Simulation summary

Within RPBE, tetragonal Zr₂N (space group P4₂/mnm) is found to have a RPBE adsorption energy of H of -1.11 eV and a H adsorption energy minus OH adsorption energy (RPBE) of 1.48 eV.
the (112̄0) hexagonal CaNi₅ surface (space group P6/mmm) (ISPIN = 1) was studied in r2SCAN, where its surface energy equals 1.95 J m⁻².
orthorhombic yttrium(III) selenide (Y₂Se₃) (space group Fddd) was studied in r2SCAN, where its modulus of rigidity equals 28 GPa and its E-modulus equals 70 GPa.
Within r2SCAN, the (100) surface of MgZr3 (space group Pm-3m) (remark: on the Zr side of (100), next to Zr) is found to have a final-state energy for H₂ dissociation onto adjacent sites (r2SCAN) of -1.99 eV.
trigonal Fe₂Co₃Ga (space group P3̄m1) was studied in r2SCAN, where its largest local moment equals 3.04 μB, its saturation magnetic polarisation Js equals 1.70 T, its abs(P(EF)) equals 68 % and its E(lowest non-FM order) − E(FM) equals 108 meV per magnetic atom.
The C interstitial (Cᵢ) in L12 trinickel silicide was studied in r2SCAN, where its excess volume of the cell with one added C atom over the pristine cell equals 9.9 Å^3.
orthorhombic RbPtSi (space group Cmce) was studied in r2SCAN, where its total magnetic moment per atom equals 0.00 μ_B/atom.
Interstitial O in Ta3N5 (space group Cmcm) was studied in r2SCAN, against HSE06's band edges, where its EA − EV equals 1.64 eV and its deepest defect level measured from the nearest band edge equals 0.59 eV.
triclinic Y₁₇MnZr₆O₃₆ (space group P1) was studied in r2SCAN, where its formation energy from the elements equals -3.65 eV atom⁻¹.
Ba2PbB6O12 (space group R-3c) was studied in G₀W₀@r2SCAN, where its one-shot GW band gap equals 6.67 eV.
tetragonal Mg₂Rh₅GeB₂ (space group P4/mbm) was studied in r2SCAN, where its density ρ equals 8.62 g cm⁻³, its decomposition energy (negative if stable) equals -102 meV per atom, its atomisation energy per atom equals 5.37 eV atom⁻¹ and its DOS(EF) equals 0.19 per eV per atom.
Within r2SCAN, against HSE06's band edges, a Li-on-Ta antisite (Li_Ta) in rhombohedral Li₂TaNbO₆ (space group R3) is found to have a donor CTL below the CB minimum of 3.36 eV, an EA − EV of 1.99 eV and a deepest defect level measured from the nearest band edge of 1.99 eV.
the (111) monoclinic Bi₄Sb₃Te surface (space group Pm) was studied in r2SCAN+rVV10, where its surface energy equals 0.41 J m⁻².
Within RPBE, the (100) tetragonal CrGa₂ surface (space group P4/mmm) is found to have a RPBE adsorption energy of H of -0.42 eV, a RPBE Ead(OH) of -0.711 eV and a H adsorption energy minus OH adsorption energy (RPBE) of 0.29 eV.
Within r2SCAN, tetragonal Cu₃AlSe₄ (space group I4̄2m) is found to have a formation energy from the elements of -0.48 eV atom⁻¹.
orthorhombic CuGeAsS (space group Pmn2₁) was studied in HSE06, where its volume equals 20.4 Å3/atom.